According to DFT-r2SCAN, the (11-22) face of PtLuP (space group P-6m2, #187) has a surface energy of 1.29 J/m2. According to DFT-r2SCAN, the (110) face of InFe<sub>3</sub>N (space group Pm-3m, #221) has a surface energy of 1.29 J/m2. At the DFT-r2SCAN level, the (01-18) surface of LuSc2WRu4 (space group R-3m) shows a surface energy of 2.32 J/m2. According to r2SCAN+rVV10, the (001) face of In<sub>13</sub>GdTeSe<sub>20</sub> (space group P1, #1) has a surface energy of 0.13 J/m2. According to DFT-r2SCAN, the (201) face of SiB<sub>12</sub>C<sub>2</sub> (space group Cm, #8) (remark: may be polar) has a surface energy of 3.20 J/m2. According to DFT-r2SCAN, the (110) surface of GaF3 (space group Pm-3m) (remark: may be polar) has a surface energy of 2.57 J/m2. According to r2SCAN+rVV10, the (11-20) surface of KIn3Cl4 (space group R3m) has a surface energy of 0.20 J/m2. At the DFT-r2SCAN level, the (011) surface of HfFeCo (space group Imma) shows a surface energy of 2.54 J/m2. At the DFT-r2SCAN level, the (010) face of K<sub>3</sub>Bi<sub>2</sub>As<sub>3</sub>O<sub>12</sub> (space group C2/c, #15) shows a surface energy of 0.52 J/m2. At the DFT-r2SCAN level, the (103) surface of La3As2S (space group Immm) shows a surface energy of 0.64 J/m2. At the DFT-PBEsol level, the (103) surface of YTi3TaN5 (space group Pmmn) shows a surface energy of 1.49 J/m2. According to DFT-r2SCAN, the (21-31) surface of Tm2Rh3Ge (space group R-3m) has a surface energy of 1.75 J/m2. According to DFT-r2SCAN, the (10-14) face of BiNaS<sub>2</sub> (space group R-3m, #166) has a surface energy of 0.28 J/m2. At the DFT-r2SCAN level, the (107) face of Cd<sub>3</sub>Cu<sub>2</sub>Ge<sub>4</sub>S<sub>12</sub> (space group I-4, #82) (remark: may be polar) shows a surface energy of 0.53 J/m2. At the DFT-r2SCAN level, the (10-10) surface of Hf9W4S (space group P63/mmc) shows a surface energy of 1.78 J/m2. At the DFT-r2SCAN level, the (111) face of Co<sub>2</sub>ReWP<sub>2</sub> (space group Pmn2<sub>1</sub>, #31) shows a surface energy of 2.14 J/m2. According to DFT-r2SCAN, the (411) face of Rh<sub>3</sub>FeMg<sub>6</sub>B<sub>20</sub> (space group Pm, #6) has a surface energy of 1.62 J/m2. At the r2SCAN+rVV10 level, the (201) face of V<sub>3</sub>Si<sub>5</sub>As (space group C2, #5) shows a surface energy of 1.96 J/m2. According to DFT-r2SCAN, the (011) surface of LaBN2 (space group P-1) has a surface energy of 1.16 J/m2. At the DFT-r2SCAN level, the (20-21) face of Al<sub>3</sub>Th (space group P6<sub>3</sub>/mmc, #194) shows a surface energy of 1.28 J/m2. According to r2SCAN+rVV10, the (312) surface of Zn3SbTe2 (space group Imm2) has a surface energy of 0.44 J/m2. According to r2SCAN+U+rVV10, the (111) face of CrCuO<sub>4</sub> (space group P-1, #2) has a surface energy of 0.45 J/m2. According to DFT-r2SCAN, the (-111) face of ordered Ge<sub>0.4375</sub>Si<sub>0.5625</sub> (space group P1, #1) has a surface energy of 1.36 J/m2. According to r2SCAN+U+rVV10, the (101) surface of CuSO4 (space group Pnma) has a surface energy of 0.74 J/m2.